Calculated properties

thermal atomic layer deposition of iridium on Ir(211) with Ir(acac)(CO)2 followed by O3 and then H2, doses: 10 Pa for 2 s then 100 Pa for 10 s then 100 Pa for 10 s, with 5 s purges, acac: acetylacetonate by a mean-field microkinetic model on rev-vdW-DF2 (worse than guessing on published processes) (remark: this model missed its lab check; every site acts as a step edge in the model; the precursor already loosens a ligand as it lands; the model has no sink for the precursor's carbon, so any that stays limits growth; etching; that may be false, as this functional puts deposition too far uphill; the outcome rests on a by-product's vapour pressure, which is very unsure; etching may be this functional's error) => net Ir growth per cycle (400 °C) -2.2 atoms/nm²